DFT results

(0001)-oriented La$_{5}$Pb$_{3}$ surface (P6$_{3}$/mcm), top layer 2 La, then La$_{3}$Pb$_{3}$ and, on the other side, top layer La$_{3}$Pb$_{3}$, then 2 La
functional: DFT (r2SCAN)
mean surface energy: 0.74 J/m²
mean tensile surface stress averaged over directions: 0.4 N/m

(001)-oriented MgRhCuAu surface (Pmmm), top layer CuAu, then MgRh and, on the other side, top layer MgRh, then CuAu
functional: DFT (r2SCAN)
mean surface energy: 1.56 J/m²
mean tensile surface stress averaged over directions: 1.6 N/m

(10-11)-oriented 21R-SiC surface, top layer C, then Si, C, Si and C and, on the other side, top layer Si, then C, Si, C and Si
functional: DFT (r2SCAN)
mean surface energy: 3.76 J/m²
mean tensile surface stress averaged over directions: -0.9 N/m
measured: SiC (phase not stated): mean surface energy = 2.8 J/m² (ceramic)

(001)-oriented ScInGa$_{2}$ surface (P4/mmm), top layer ScIn, then 2 Ga and, on the other side, top layer 2 Ga, then ScIn
functional: DFT (r2SCAN)
mean surface energy: 1.05 J/m²
mean tensile surface stress averaged over directions: 2.2 N/m

(20-1)-oriented Cu$_{3}$In$_{2}$GaSe$_{6}$ surface (C2), top layer 3 Se, then Cu$_{3}$InGa$_{2}$ and, on the other side, top layer Se, then Cu$_{3}$In$_{3}$Se$_{4}$
functional: DFT (r2SCAN)
mean surface energy: 0.41 J/m²
mean tensile surface stress averaged over directions: 0.3 N/m

(100)-oriented Hf$_{2}$NbSb surface (P4/mmm), top layer 2 Hf, then NbSb and, on the other side, top layer NbSb, then 2 Hf
functional: DFT (r2SCAN)
mean surface energy: 2.03 J/m²
mean tensile surface stress averaged over directions: 2.0 N/m

AgInTeSe (I212121), (110) surface, ending in AgInSe2 over AgInTe2 and, on the other side, ending in AgInTe2 over AgInSe2
functional: r²SCAN+rVV10
mean surface energy: 0.41 J/m²
mean tensile surface stress averaged over directions: 0.6 N/m

PdIn (Pm-3m), (111) surface, ending in Pd over In and, on the other side, ending in In over Pd
functional: DFT (r2SCAN)
mean surface energy: 1.07 J/m²
mean tensile surface stress averaged over directions: 2.1 N/m

(001)-oriented Sc$_{2}$SbTe surface (P4/mmm), top layer ScTe, then ScSb and, on the other side, top layer ScSb, then ScTe
functional: r²SCAN+rVV10
mean surface energy: 0.64 J/m²
mean tensile surface stress averaged over directions: 1.6 N/m

(110)-oriented ordered In$_{0.25}$Al$_{0.75}$P surface (P-43m), top layer InAlP$_{2}$, then P and, on the other side, top layer P, then 2 Al
functional: DFT (r2SCAN)
mean surface energy: 0.94 J/m²
empty surface states below conduction bottom: 0.47 eV
mean tensile surface stress averaged over directions: 0.6 N/m

Fe2AuAl3 (P4/mmm), (101) surface, ending in half a plane of Al over AuAl and, on the other side, ending in half a plane of Al over Fe
functional: DFT (r2SCAN)
mean surface energy: 1.71 J/m²
mean tensile surface stress averaged over directions: 2.2 N/m

Heusler Pd2MnGe (Fm-3m), (100) surface, ending in 2 Pd over MnGe and, on the other side, ending in MnGe over 2 Pd
functional: DFT (r2SCAN)
mean surface energy: 1.38 J/m²
mean tensile surface stress averaged over directions: 2.1 N/m